DFT results

B2 cobalt monosilicide, vanadium incorporated on the Co sublattice, 1 in every 16 substituted; DFT-r2SCAN; cell parameter a 2.769 angstrom; average of the 8 shortest interatomic distances from the doping site 2.406 angstrom; relative change in volume per atom 0.635 %
Ta4CoP [P4/mcc], C_P defect, 1 in every 4 substituted; DFT-r2SCAN; cell parameter a 6.049 angstrom; c lattice constant 4.968 angstrom; average of the 10 shortest interatomic distances from the doping site 2.531 angstrom; relative change in volume per atom -1.945 %
α-Zr2N2S, C_N defect, 1 in every 12 substituted; DFT-r2SCAN; cell parameter a 3.627 angstrom; c lattice constant 6.451 angstrom; average of the 4 shortest interatomic distances from the doping site 2.181 angstrom; relative change in volume per atom 0.622 %
Mg2SnZnO4 [Pm], Bi_Sn defect, 1 in every 4 substituted; DFT-r2SCAN; cell parameter a 5.595 angstrom; b lattice parameter 3.269 angstrom; c lattice constant 5.909 angstrom; average of the 4 shortest interatomic distances from the doping site 2.326 angstrom; relative change in volume per atom 0.427 %
LaCu2GaGe [P4/nmm], Al_Ga defect, x_Al = 25%; DFT-r2SCAN; cell parameter a 4.214 angstrom; c lattice constant 10.21 angstrom; average of the 4 shortest interatomic distances from the doping site 2.498 angstrom; relative change in volume per atom 0.172 %
Ag4Sn [I4/m]; DFT-r2SCAN; cell parameter a 6.585 angstrom; c lattice constant 4.260 angstrom; mass density 9.892 g/cm^3; average distance from each atom to its closest neighbor 2.908 angstrom; closest atom–atom distance 2.904 angstrom [experimental value: Ag4Sn (Mg type (hP2), P63/mmc): density = 10 g/cm³]
ordered Zr2.5Ti0.5Zn2 [P4/mmm]; DFT-r2SCAN; cell parameter a 3.295 angstrom; c lattice constant 17.34 angstrom
Y3NiIn2Ga3 [P31m], Al substituting for Ga, 1 in 9; DFT-r2SCAN; cell parameter a 7.131 angstrom; c lattice constant 4.320 angstrom; average of the 6 shortest interatomic distances from the doping site 2.737 angstrom; relative change in volume per atom 0.034 %
Cu2HgSnS2Se2 [Fmm2], Cl_Se defect, x_Cl = 25%; DFT-r2SCAN; cell parameter a 8.011 angstrom; b lattice parameter 8.009 angstrom; c lattice constant 11.56 angstrom; average of the 4 shortest interatomic distances from the doping site 2.693 angstrom; relative change in volume per atom 0.784 %
SrNiCuZn [R3m], Cd substituting for Zn, 1 in 8; DFT-r2SCAN; cell parameter a 4.218 angstrom; c lattice constant 15.70 angstrom; average of the 6 shortest interatomic distances from the doping site 2.540 angstrom; relative change in volume per atom 1.448 %
ordered CuIn0.5Al0.5Se2 [I-42m]; DFT-PBEsol; cell parameter a 5.671 angstrom; c lattice constant 11.29 angstrom; mass density 5.350 g/cm^3; average distance from each atom to its closest neighbor 2.425 angstrom; closest atom–atom distance 2.395 angstrom
Zr3Ta4C7 [Cm], Hf_Zr defect (site 2 of 3), 1 in every 9 substituted; DFT-r2SCAN; cell parameter a 5.580 angstrom; b lattice parameter 3.221 angstrom; c lattice constant 18.54 angstrom; average of the 6 shortest interatomic distances from the doping site 2.308 angstrom; relative change in volume per atom -0.210 %